First-principles data

Compound & Symmetry & System & Method & Result \\
\hline
WPSe5 & C2/c & - & PET-MAD-S 1.6 (machine-learned potential) & Voigt–Reuss–Hill shear modulus 23.55 GPa; Young's modulus (Voigt–Reuss–Hill average) 59.62 GPa; ν_VRH 0.266; v_L (polycrystal) 3.552 km/s; polycrystalline shear wave velocity 2.005 km/s; Debye temperature from elastic constants 228.0 K \\
Cr2MoVN4 & P3m1 & P3m1 order with 4% unlike pairs & PET-OMat-S (machine-learned potential) & Voigt–Reuss–Hill shear modulus 211.6 GPa; Young's modulus (Voigt–Reuss–Hill average) 512.5 GPa; highest Γ-point phonon frequency of the simulation cell 642.8 cm⁻¹; energy measured from that of the P-6m2 ordering with an unlike-pair fraction of 18% 9.276 meV/atom; ν_VRH 0.211; v_L (polycrystal) 8.964 km/s \\
Ba2BiI & R-3m & - & PET-OMAD-S (machine-learned potential) & Voigt–Reuss–Hill shear modulus 10.95 GPa; Young's modulus (Voigt–Reuss–Hill average) 27.60 GPa; elastic stiffness c11 37.99 GPa; elastic stiffness c12 12.90 GPa; elastic stiffness c13 13.12 GPa; elastic stiffness c33 23.26 GPa \\
BeHg3SeTe3 & Amm2 & - & DFT (PBEsol) & Voigt–Reuss–Hill shear modulus 17.48 GPa; Young's modulus (Voigt–Reuss–Hill average) 46.70 GPa; ν_VRH 0.336; v_L (polycrystal) 3.075 km/s; polycrystalline shear wave velocity 1.528 km/s; Debye temperature from elastic constants 164.8 K \\
CsK2Cl3 & P-3m1 & - & DFT (PBEsol) & Voigt–Reuss–Hill shear modulus 8.65 GPa; Young's modulus (Voigt–Reuss–Hill average) 22.18 GPa; elastic stiffness c11 27.13 GPa; elastic stiffness c12 9.54 GPa; elastic stiffness c13 13.57 GPa \\
Ni2AlB2 & Cmmm & - & MACE-MPA-0 (machine-learned potential) & Voigt–Reuss–Hill shear modulus 62.52 GPa; Young's modulus (Voigt–Reuss–Hill average) 169.0 GPa; ν_VRH 0.351; v_L (polycrystal) 6.773 km/s; polycrystalline shear wave velocity 3.243 km/s; Debye temperature from elastic constants 516.8 K \\
SmMgPO & R-3m & - & MACE-MPA-0 (machine-learned potential) & Voigt–Reuss–Hill shear modulus 52.43 GPa; Young's modulus (Voigt–Reuss–Hill average) 133.1 GPa; elastic stiffness c11 148.3 GPa; elastic stiffness c12 66.22 GPa; elastic stiffness c13 61.07 GPa; elastic stiffness c33 195.0 GPa \\
Ti2RuNiBi2 & I-42d & lattice fixed to that of Zr2RuNiBi2 & r2SCAN meta-GGA & Voigt–Reuss–Hill shear modulus 39.21 GPa; Young's modulus (Voigt–Reuss–Hill average) 101.6 GPa; elastic stiffness c11 146.0 GPa; elastic stiffness c12 50.50 GPa; elastic stiffness c13 51.91 GPa \\